With r²SCAN+rVV10, we obtain for LiLaSb2 (P4/nmm) a colour CIELAB (L*) of 68, a colour CIELAB (a*) of 2, a colour CIELAB (b*) of -6 and a colour CIELAB (C*) of 6. Calculations on YCuGe2 (P21/m) with r²SCAN yield a colour CIELAB (L*) of 80, a colour CIELAB (a*) of 0.00, a colour CIELAB (b*) of 1 and a colour CIELAB (C*) of 1. With r²SCAN, we obtain for La6Ni4RuAl3Sn (P-6m2) a colour CIELAB (L*) of 78, a colour CIELAB (a*) of 2, a colour CIELAB (b*) of -1 and a colour CIELAB (C*) of 2. Calculations on Nb2NiS5 (Cmcm) with r²SCAN+rVV10 yield a colour CIELAB (L*) of 70, a colour CIELAB (a*) of 4, a colour CIELAB (b*) of 2 and a colour CIELAB (C*) of 4. With r²SCAN, we obtain for Y2Ni2Zn (Immm) a colour CIELAB (L*) of 78, a colour CIELAB (a*) of -1, a colour CIELAB (b*) of -1 and a colour CIELAB (C*) of 2. Calculations on La2Au2Ga (P4/mbm) with r²SCAN yield a colour CIELAB (L*) of 80, a colour CIELAB (a*) of 0.00, a colour CIELAB (b*) of 13 and a colour CIELAB (C*) of 13. Calculations on Sr3Bi2O (Cmcm) with r²SCAN+rVV10 yield a colour CIELAB (L*) of 67, a colour CIELAB (a*) of -2, a colour CIELAB (b*) of 20 and a colour CIELAB (C*) of 21. With r²SCAN, we obtain for Sc2IrSi3 (Cm) a colour CIELAB (L*) of 78, a colour CIELAB (a*) of 3, a colour CIELAB (b*) of 2 and a colour CIELAB (C*) of 4. With r²SCAN, we obtain for Fe2MnGa (I4/mmm) a colour CIELAB (L*) of 80, a colour CIELAB (a*) of 3, a colour CIELAB (b*) of 2 and a colour CIELAB (C*) of 3. With r²SCAN, we obtain for CaZn2Ga2 (I4/mmm) a colour CIELAB (L*) of 82, a colour CIELAB (a*) of -1, a colour CIELAB (b*) of 7 and a colour CIELAB (C*) of 7. With r²SCAN, we obtain for BaPd4P2 (Cmmm) a colour CIELAB (L*) of 72, a colour CIELAB (a*) of 1, a colour CIELAB (b*) of -2 and a colour CIELAB (C*) of 2. Calculations on Ti4InAsN2 (P-6m2) with r²SCAN yield a colour CIELAB (L*) of 77, a colour CIELAB (a*) of 3, a colour CIELAB (b*) of 0.00 and a colour CIELAB (C*) of 3. Calculations on TiPd4Au (Cmme) with r²SCAN yield a colour CIELAB (L*) of 85, a colour CIELAB (a*) of -2, a colour CIELAB (b*) of 1 and a colour CIELAB (C*) of 2. With r²SCAN, we obtain for Ca6Ag5Bi (Immm) a colour CIELAB (L*) of 79, a colour CIELAB (a*) of 1, a colour CIELAB (b*) of 2 and a colour CIELAB (C*) of 2. Calculations on Sc3Ag4Al4 (Immm) with r²SCAN yield a colour CIELAB (L*) of 75, a colour CIELAB (a*) of 4, a colour CIELAB (b*) of 8 and a colour CIELAB (C*) of 9. Calculations on Cu8As2P (Immm) with r²SCAN yield a colour CIELAB (L*) of 78, a colour CIELAB (a*) of 0.00, a colour CIELAB (b*) of 9 and a colour CIELAB (C*) of 9. With r²SCAN, we obtain for NbMnSi (P-62m) a colour CIELAB (L*) of 77, a colour CIELAB (a*) of 0.00, a colour CIELAB (b*) of 3 and a colour CIELAB (C*) of 3. Calculations on Ni4PtCu (Cmmm) with r²SCAN yield a colour CIELAB (L*) of 86, a colour CIELAB (a*) of 2, a colour CIELAB (b*) of 6 and a colour CIELAB (C*) of 6. Calculations on ScPtGaAl (Cmc21) with r²SCAN yield a colour CIELAB (L*) of 78, a colour CIELAB (a*) of 1, a colour CIELAB (b*) of 5 and a colour CIELAB (C*) of 5. Calculations on Re6CoPd (P-6m2) with r²SCAN yield a colour CIELAB (L*) of 80, a colour CIELAB (a*) of -1, a colour CIELAB (b*) of -4 and a colour CIELAB (C*) of 4. With r²SCAN, we obtain for ScMnPdPt (F-43m) a colour CIELAB (L*) of 71, a colour CIELAB (a*) of 9, a colour CIELAB (b*) of 10 and a colour CIELAB (C*) of 13. With r²SCAN, we obtain for V6IrSi (Pm-3) a colour CIELAB (L*) of 84, a colour CIELAB (a*) of 0.00, a colour CIELAB (b*) of 1 and a colour CIELAB (C*) of 2. Calculations on LaCuGaAl2 (Imm2) with r²SCAN yield a colour CIELAB (L*) of 81, a colour CIELAB (a*) of 0.00, a colour CIELAB (b*) of 3 and a colour CIELAB (C*) of 3. With r²SCAN, we obtain for Pt7InSn2Bi2 (I4/mmm) a colour CIELAB (L*) of 84, a colour CIELAB (a*) of 0.00, a colour CIELAB (b*) of 0.00 and a colour CIELAB (C*) of 0.00.